1. delafossite CuAlO2 (R-3m), Sb substituting for Cu, 1 in 13: DFT-HSE06 substitutional energy 1.77 eV
2. FeIr3Ga2 (P4/mmm), (101) surface, 11.4 Å film: DFT-r2SCAN (remark: doubtful: it includes the strain energy of another functional's geometry) surface energy per unit area 2.29 J/m²
3. Co3Pd2Ni5 (Cm), neutral Ni vacancy defect (next to 4 Co and 8 Ni), 30-atom cell: DFT-HSE06 (remark: doubtful: the cells may be in different spin or electronic states, so their differences needn't come from the stated change) N(E) within ~0.4 eV of EF 0.327 states/eV per atom, spin polarization near EF -28.98 %, cell spin magnetic moment 32.13 Bohr magnetons, highest spin moment of any atom 2.354 Bohr magnetons
4. LaCu4AsP2 (P4/nmm), neutral Cu self-interstitial, 32-atom cell, from the pure elements: vdW-DF2 (remark: doubtful: it includes the strain energy of another functional's geometry) defect formation energy 1.82 eV
5. VRh (P4/mmm), W substituting for V, 1 in 16: SOGGA (remark: doubtful: it includes the strain energy of another functional's geometry) substitutional energy 0.43 eV
6. Sc2HfIr9 (P4/mmm), neutral O at an interstitial site, 24-atom cell, from the pure elements: DFT-PBEsol defect formation energy -0.28 eV
7. TaNb2WS8 (R3m), Cl substituting for S (site 5 of 8), 1 in 24: DFT-r2SCAN (remark: doubtful: it includes the strain energy of another functional's geometry) substitutional energy -0.58 eV
8. BaGaBO3F2 (P63/m), Y substituting for Ba, 1 in 6: AM05 calculated largest eigenvalue gap in the neighborhood of the Fermi level 4.787 eV, calculated energy separation between the highest filled and lowest empty states 0.000 eV
9. Co3Ni8 (100) surface (C2/m), 7.5 Å film: DFT-HSE06 N(E) within ~0.2 eV of EF 0.167 states/eV per atom, spin polarization near EF 38.80 %, highest spin moment of any atom 2.304 Bohr magnetons
10. Zn3S2Te (10-10) surface (P63mc), 6.8 Å film: DFT-HSE06 mean nearest-neighbor separation 2.310 Å, slab thickness between the outermost nuclei 6.259 Å, separation of the closest pair of atoms 2.149 Å
11. VNiP (P-62m), Fe substituting for Ni, 1 in 9: rev-vdW-DF2 (remark: doubtful: the average over energy may be far from the value at the Fermi level itself, and can even change the other way) N(E) within ~0.4 eV of EF 0.948 states/eV per atom
12. ThAsS (100) surface (P4/nmm), 9.9 Å film: DFT-PBEsol N(E) within ~0.2 eV of EF 0.566 states/eV per atom
13. NbIr4Al5 (P4/mmm), (110) surface, 8.4 Å film: r2SCAN+SOC work function Φ 4.83 eV
14. NiAs-type ScTe (11-20) surface (P63/mmc), 10.1 Å film: DFT-PBEsol calculated band gap Eg 0.00 eV
15. Ba3SiO5 (P-43m): PBEsol+D4 average electronic part of the relative permittivity 3.620, direction-averaged n(0) 1.903, birefringence (ne − no) 0.000
16. Ga2Al3AsSb4 (P1), P substituting for Sb (site 2 of 4), 1 in 12: PBE0 calculated largest eigenvalue gap in the neighborhood of the Fermi level 1.808 eV, calculated energy separation between the highest filled and lowest empty states 1.808 eV
17. BaAgO2 (P4/mmm), Ca substituting for Ba, 12.5% Ca: DFT-r2SCAN length of lattice vector a 4.258 Å, c 3.599 Å, average nearest-neighbor distance at the 8-coordinate dopant site 2.632 Å, lattice volume change on a per-atom basis -2.484 %
18. SrAgBi (F-43m): DFT-HSE06 (remark: doubtful: it includes the strain energy of another functional's geometry) formation energy from the elements -0.63 eV atom⁻¹
19. filled skutterudite EuFe4Sb12, Cr substituting for Fe, 1 in 8: PET-OMat-S (machine-learned potential) (remark: not the ground state) substitutional energy 0.57 eV
20. InPO4 (I-4): DFT-r2SCAN conduction-band effective mass 0.60 m₀
21. PdN2O6, neutral O vacancy defect (site 1 of 3) in a sheet, 36-atom cell: vdW-DF3-opt2 (remark: doubtful: it relaxed to a cell whose proportions differ from the given one's by over 8%) calculated largest eigenvalue gap in the neighborhood of the Fermi level 1.638 eV, calculated energy separation between the highest filled and lowest empty states 1.638 eV
22. NbSn2S6 (R-3): SevenNet-0 (machine-learned potential) (remark: doubtful: it includes the strain energy of another functional's geometry) formation energy from the elements -0.57 eV atom⁻¹
23. LaPd4Se2 (P42/mnm), K substituting for La, 1 in 4: optB88-vdW (remark: doubtful) substitutional energy 2.20 eV
24. HfN (10-10) surface (P63/mmc), 10.8 Å film: MS-B86bl work function Φ 3.69 eV [observed: HfN (Fm-3m): work function = 3.7 eV]
25. LaCuIn3 (I4mm): PET-OMAD-S (machine-learned potential) Voigt–Reuss–Hill shear modulus 28.33 GPa, Hill-averaged Young's modulus 74.25 GPa, C11 96.08 GPa, C12 46.28 GPa, C13 51.42 GPa, C33 97.45 GPa
26. Mn2FePtNi8 (Cm): HSE12s calculated band gap Eg 0.00 eV
27. Y3Cu7Zn2 (C2/m): r2SCAN+SOC N(E) within ~0.4 eV of EF 0.540 states/eV per atom
28. MgSbSe2Br (C2/m): LAK (remark: doubtful) conduction-band effective mass 0.38 m₀
29. CuCd2GaTe2S2 (C2): PET-OMat-S (machine-learned potential) shear sound speed (polycrystalline) 1.921 km s⁻¹, ΘD (elastic) 214.0 K
30. Sb4Te3 (R-3m), Hf substituting for Sb (6-fold site), 1 in 16: DFT-r2SCAN substitutional energy -1.57 eV
31. NiSnO3 (0001) surface (R-3), 9.2 Å film: PBEsol+DMFT calculated band gap Eg 2.10 eV
32. Sr3Nb4O12 (Im-3), neutral Sr vacancy defect, 38-atom cell: optB88-vdW N(E) within ~0.4 eV of EF 0.151 states/eV per atom